Q: What does DFT-r2SCAN give for a (110)-oriented surface of orthorhombic La3ZnO (Imma, No. 74)?
A: The E_surf is 0.93 J/m2.

Q: What does DFT-r2SCAN give for a (123)-oriented surface of orthorhombic K2Zn3SiP4 (Ibam, No. 72)?
A: The E_surf is 0.42 J/m2.

Q: What does DFT-r2SCAN give for a (20-21)-oriented surface of hexagonal GdPdCd (P-62m, No. 189)?
A: The E_surf is 1.09 J/m2.

Q: What does r2SCAN+rVV10 give for a (310)-oriented surface of cubic SrRh4Bi12 (Im-3, No. 204)?
A: The E_surf is 0.86 J/m2.

Task: estimate the r2SCAN+rVV10 result for a (001)-oriented surface of triclinic Hg7AuIn32Se24 (P1, No. 1).
Answer: E_surf 0.39 J/m2

Q: What does DFT-r2SCAN give for a (100)-oriented surface of monoclinic Sc3AgN (C2/c, No. 15)?
A: The E_surf is 1.42 J/m2.

Q: What does DFT-r2SCAN give for a (010)-oriented surface of orthorhombic Zn2SiO5 (Imm2, No. 44)?
A: The E_surf is 1.00 J/m2.

Task: estimate the DFT-r2SCAN result for a (010)-oriented surface of triclinic Mg2Mn3O7 (P-1, No. 2).
Answer: E_surf 0.84 J/m2

Task: estimate the DFT-r2SCAN result for a (011)-oriented surface of orthorhombic Er2Os (Pnma, No. 62).
Answer: E_surf 1.25 J/m2

Task: estimate the DFT-r2SCAN result for a (001)-oriented surface of orthorhombic Au4Sb2O5 (Pnna, No. 52).
Answer: E_surf 0.37 J/m2

Q: What does DFT-r2SCAN give for a (130)-oriented surface of orthorhombic CuHf6N4 (Cmcm, No. 63)?
A: The E_surf is 1.80 J/m2.

Q: What does DFT-r2SCAN give for a (301)-oriented surface of tetragonal Fe2NiB (I-4, No. 82)?
A: The E_surf is 2.58 J/m2.

Task: estimate the DFT-PBEsol result for the (10-17) surface of Hf4BN2 (R-3m).
Answer: E_surf 1.78 J/m2

Task: estimate the r2SCAN+rVV10 result for a (100)-oriented surface of monoclinic ScSb15Br48 (Cm, No. 8).
Answer: E_surf 0.19 J/m2

Task: estimate the r2SCAN+rVV10 result for a (100)-oriented surface of cubic As5Se8 (F-43m, No. 216).
Answer: E_surf 0.25 J/m2

Q: What does DFT-r2SCAN give for a (-111)-oriented surface of triclinic Ca7Zn24PtO32 (P1, No. 1)?
A: The E_surf is 0.84 J/m2.

Task: estimate the DFT-r2SCAN result for the (010) surface of CuZn8Ta15N32 (C2).
Answer: E_surf 1.24 J/m2

Task: estimate the DFT-r2SCAN result for the (110) surface of Pt3Bi2S2 (I213).
Answer: E_surf 0.62 J/m2

Task: estimate the r2SCAN+rVV10 result for the (211) surface of Ba3Nb4O12 (Im-3m).
Answer: E_surf 1.41 J/m2

Task: estimate the r2SCAN+rVV10 result for a (100)-oriented surface of Th3P4-type Nd3Se4.
Answer: E_surf 0.80 J/m2

Q: What does r2SCAN+rVV10 give for a (20-1)-oriented surface of monoclinic PbTi2O6 (C2/m, No. 12)?
A: The E_surf is 1.17 J/m2.

Task: estimate the DFT-r2SCAN result for a (010)-oriented surface of orthorhombic Ca2InAsN4 (Pmn21, No. 31).
Answer: E_surf 1.02 J/m2

Task: estimate the DFT-r2SCAN result for a (321)-oriented surface of tetragonal Nb2Si (I4/mcm, No. 140).
Answer: E_surf 2.68 J/m2

Q: What does DFT-r2SCAN give for a (010)-oriented surface of orthorhombic Ca2Pt4Al3 (Cmce, No. 64)?
A: The E_surf is 1.23 J/m2.

Task: estimate the DFT-r2SCAN result for a (113)-oriented surface of monoclinic Ti3NiSi3 (C2/m, No. 12) (NM calculation).
Answer: E_surf 1.98 J/m2

Task: estimate the r2SCAN+rVV10 result for a (110)-oriented surface of cubic Dy3Se4 (I-43d, No. 220).
Answer: E_surf 0.75 J/m2

Task: estimate the DFT-r2SCAN result for a (010)-oriented surface of orthorhombic BiMg7Ta16O48 (Fmmm, No. 69).
Answer: E_surf 1.16 J/m2

Task: estimate the DFT-r2SCAN result for the (130) surface of Zr3RhS (Cmcm).
Answer: E_surf 1.38 J/m2

Task: estimate the DFT-r2SCAN result for a (210)-oriented surface of cubic HfZn (Pm-3m, No. 221).
Answer: E_surf 2.13 J/m2

Task: estimate the r2SCAN+rVV10 result for a (111)-oriented surface of monoclinic Cs2PbTe3 (C2/m, No. 12) (remark: perhaps lowered by a distortion).
Answer: E_surf 0.26 J/m2

Q: What does DFT-r2SCAN give for a (001)-oriented surface of orthorhombic TiSn15O32 (Fmmm, No. 69)?
A: The E_surf is 1.32 J/m2.

Task: estimate the DFT-r2SCAN result for a (001)-oriented surface of monoclinic Zr2Se2S (C2/m, No. 12).
Answer: E_surf 0.52 J/m2